Ru5AgCo4 [P4/mmm], uniaxial strain ε = +2% along [100] by DFT (r2SCAN) (remark: doubtful) => strain-induced change in total energy 2.326 meV/atom, σ (uniaxial, tension positive) 2.113 GPa